DFT results

- ZrSiO4 (zirconium silicate) [#216]: PBE+U Poisson's ratio νH in the Hill approximation 0.408, aggregate compressional wave velocity VP 7.789 km/s, transverse acoustic velocity vT in polycrystalline form 3.074 km/s, Debye temperature from elastic constants 360.9 K [lab value: ZrSiO4 (zircon, I41/amd): Poisson's ratio = 0.25 (298 K); ZrSiO4 (zircon, metamict): longitudinal speed of sound = 8.308 km/s (single crystal, 298 K, metamict (radiation-damaged), Hill average from single-crystal elastic constants, ultrasonic pulse), transverse speed of sound = 4.479 km/s (single crystal, 298 K, metamict (radiation-damaged), Hill average from single-crystal elastic constants, ultrasonic pulse), Debye temperature = 607.5 K (single crystal, 298 K, from elastic constants, metamict (radiation-damaged), another sample, Hill average, ultrasonic pulse)]